First-principles data

According to PBEsol on HSE06 geometries, a P substitutional on Si paired with a vanadium substitutional on Si in 4H-carborundum [P6_3mc, no. 186] (4H polytype, charge 0, spin 1, on the quasi-cubic site of Si and the quasi-cubic site of Si, about C1 symmetry, nucleus: V with 4 C at 2.01 to 2.06 Å, part of the defect and with the most spin) (remark: transition-metal guests' couplings missed their lab check; the orbital term is left out, and may be large) has an isotropic hyperfine constant a_iso of vanadium-51 of -60.4 MHz and an A_dip(⁵¹V) (A_∥ = A_iso + 2A_dip) of 7.69 MHz.